DFT results

## La1 Re2 Si2 in Imma
r2SCAN results
net magnetic moment: 0.00 μB/atom

## Mg2 Na2 O7 Si2 in P-31m
r2SCAN results
volume: 10.6 Å³/atom

## fergusonite SmNbO4
r2SCAN results
remark: 4f moments left out
net magnetic moment: 0.00 μB/atom

## sulvanite-type Cu3VTe4
an optimally tuned hybrid with spin-orbit coupling results
calculated band gap: 1.02 eV

## Pt3 Te2(10-11) in R32
r2SCAN+rVV10 results
surface energy: 0.86 J/m2

## Fe13Ge2 in P-1, (011) surface
PBEsol results
surface energy: 2.48 J/m2

## Mg1 S4 Zn3 in P-43m
HSE06 results
formation energy: -1.11 eV/atom

## orthorhombic S, nonmagnetic calculation
r2SCAN+rVV10 results
formation energy: 0.00 eV/atom
experimental value: S (monoclinic, P21/c): formation enthalpy 0.3 kJ/mol (298 K, calorimetry)